PBEsol predicts that triclinic AgCuCdSnSeS3 in #1 ((010)-plane biaxial strain: +3%, cell clamped out of plane) has a softest optical mode frequency at q = 0 (negative if unstable) of 49.02 cm⁻¹.
MACE-MPA-0+D3(BJ) (machine-learned potential) gives monoclinic SeS2 (selenium disulfide) in #5 (uniaxial strain ε = +1% along [010]) (remark: doubtful: it relaxed to a cell whose proportions differ from the given one's by over 8%) a ΔE vs. the undeformed cell of 0.059 meV atom⁻¹ and a uniaxial tensile stress (negative in compression) of 0.067 GPa.
PBEsol predicts that SrLaInSn in F-43m has a B_0 of 44 GPa.
PBEsol gives orthorhombic Ga5N4P in #44 an atomic volume of 13 Å3/atom.
PET-OMAD-S (machine-learned potential) predicts that orthorhombic Pb3HgSTe3 in #38 (remark: without LO-TO splitting) has a highest optical phonon frequency at Γ of 200 cm⁻¹.
r2SCAN predicts that orthorhombic CuIrSnS4 in #74 has an average electron effective mass of 0.45 m_0.
MS2 predicts that cubic ZrNb in #221 has an atomic volume of 20 Å3/atom.
HSE06 predicts that 4H-zinc sulphide has a calculated E_g of 3.3 eV. In the lab, ZnS (P63mc) shows a band gap of 3.85 eV (4H).
HSE06 predicts that MgHgTe2 in Pmn21 (at 2 GPa) has a softest optical mode frequency at q = 0 (negative if unstable) of 21.22 cm⁻¹.
r2SCAN predicts that monoclinic NaPS2 in #15 has an E_f of -0.7 eV/atom.
PBEsol predicts that orthorhombic MgCd2Zn3S6 in #25 has a hole conductivity effective mass (directional harmonic mean) of 0.441 m_0, a G_VRH of 24.16 GPa, a modulus of elasticity (Hill average) of 64.88 GPa, a Poisson's ratio (Hill) of 0.342 and a polycrystalline P-wave velocity of 4.954 km s⁻¹.
LDA predicts that CdHg2Se2Te in Imm2 (remark: doubtful: it includes the strain energy of another functional's geometry) has an E_f of -0.3 eV/atom.
PET-OMAD-S (machine-learned potential) predicts that rhombohedral InAl5N6 in #146 has a B_0 of 184 GPa.
r2SCAN+D4 gives triclinic AuPSeS in #1 a calculated E_g of 0.5 eV.
r2SCAN predicts that tetragonal FePdAl2 in #123 (remark: without LO-TO splitting) has a highest optical phonon frequency at Γ of 443 cm⁻¹.
PBEsol predicts that HfZrAg in I4mm has a Debye temperature (elastic) of 267.5 K.
r2SCAN gives Sr2PdPtH8 in C2/m an average electron effective mass of 0.33 m_0.
r2SCANh gives rhombohedral ordered In0.6Al0.4As in #160 (at 1 GPa) a calculated minimum direct energy gap of 1.261 eV.
r2SCAN gives orthorhombic Sc2SiO5 (scandium oxyorthosilicate) in #36 a softest optical mode frequency at q = 0 (negative if unstable) of 134.0 cm⁻¹, an average electronic part of the relative permittivity of 3.679 and a n_avg (long-wavelength limit, mean over directions) of 1.918. In experiments on Sc2SiO5 (monoclinic C2/c), the refractive index is 1.82 (single crystal, least principal value).
vdW-DF2 predicts that BaSn2O3 in C2/c has a softest optical mode frequency at q = 0 (negative if unstable) of 42.93 cm⁻¹.
PBEsol predicts that tetragonal Rb2BeO2 in #139 has a B_0 of 31 GPa.
r2SCAN predicts that CaZrRhAl in F-43m has a calculated E_g of 1.2 eV.
PBEsol gives Ni4AuAl3 in P4/mmm a ρ(300 K) of 8 micro-ohm cm.
EAM (force field) predicts that TaNi3 in Pmmn (remark: without LO-TO splitting) has a highest optical phonon frequency at Γ of 295 cm⁻¹.